DFT results

Q: What does r2SCAN give for Cu1 Ir1 O6 Sr3 (space group C2/c)?
A: The rms displacement along one axis at 298 K (Sr) is 0.078 Å, the rms displacement along one axis at 298 K (Cu) is 0.078 Å, the rms displacement along one axis at 298 K (Ir) is 0.057 Å and the rms displacement along one axis at 298 K (O) is 0.085 Å.

Q: What does r2SCAN+U give for Ir1 Mn1 O6 Sc1 (space group P-31c)?
A: The rms displacement along one axis at 298 K (Mn) is 0.059 Å, the rms displacement along one axis at 298 K (Sc) is 0.074 Å, the rms displacement along one axis at 298 K (Ir) is 0.052 Å and the rms displacement along one axis at 298 K (O) is 0.074 Å.

Task: estimate the r2SCAN+U result for calcium manganese germanium garnet (Ca3Mn2Ge3O12) (space group I41/a).
Answer: rms displacement along one axis at 298 K (Ca) 0.080 Å, rms displacement along one axis at 298 K (Mn) 0.065 Å, rms displacement along one axis at 298 K (Ge) 0.067 Å and rms displacement along one axis at 298 K (O) 0.082 Å

Task: estimate the r2SCAN+rVV10 result for Ba4 In2 Se5 Te2 (space group P4/mbm).
Answer: rms displacement along one axis at 298 K (Ba) 0.115 Å, rms displacement along one axis at 298 K (In) 0.113 Å, rms displacement along one axis at 298 K (Te) 0.121 Å and rms displacement along one axis at 298 K (Se) 0.116 Å

Q: What does r2SCAN+rVV10 give for Mn1 Sb1 Se4 (space group C2/m)?
A: The rms displacement along one axis at 298 K (Mn) is 0.095 Å, the rms displacement along one axis at 298 K (Sb) is 0.105 Å and the rms displacement along one axis at 298 K (Se) is 0.106 Å.

Task: estimate the r2SCAN result for Ba2BN2F (space group Pnma).
Answer: rms displacement along one axis at 298 K (Ba) 0.106 Å, rms displacement along one axis at 298 K (B) 0.102 Å, rms displacement along one axis at 298 K (N) 0.129 Å and rms displacement along one axis at 298 K (F) 0.120 Å

Task: estimate the r2SCAN+rVV10 result for Al2 Bi1 Sb1 (space group I-42d).
Answer: rms displacement along one axis at 298 K (Al) 0.113 Å, rms displacement along one axis at 298 K (Bi) 0.107 Å and rms displacement along one axis at 298 K (Sb) 0.103 Å

Task: estimate the r2SCAN result for As1 S1 Tm1 (space group Pnma).
Answer: rms displacement along one axis at 298 K (Tm) 0.073 Å, rms displacement along one axis at 298 K (As) 0.077 Å and rms displacement along one axis at 298 K (S) 0.073 Å

Q: What does r2SCAN+rVV10 give for Be1 Li2 Si1 Te4 (space group I-4)?
A: The rms displacement along one axis at 298 K (Li) is 0.165 Å, the rms displacement along one axis at 298 K (Be) is 0.127 Å, the rms displacement along one axis at 298 K (Si) is 0.110 Å and the rms displacement along one axis at 298 K (Te) is 0.121 Å.

Q: What does r2SCAN give for terbium indate (TbInO3) (space group P63cm)?
A: The rms displacement along one axis at 298 K (Tb) is 0.064 Å, the rms displacement along one axis at 298 K (In) is 0.065 Å and the rms displacement along one axis at 298 K (O) is 0.076 Å.

Q: What does r2SCAN+rVV10 give for ordered Ba0.5Sr0.5S (space group R-3m)?
A: The rms displacement along one axis at 298 K (Ba) is 0.095 Å, the rms displacement along one axis at 298 K (Sr) is 0.095 Å and the rms displacement along one axis at 298 K (S) is 0.098 Å.

Q: What does r2SCAN+U give for Co1 O3 Zn1 (space group C2/c)?
A: The rms displacement along one axis at 298 K (Zn) is 0.082 Å, the rms displacement along one axis at 298 K (Co) is 0.059 Å and the rms displacement along one axis at 298 K (O) is 0.079 Å.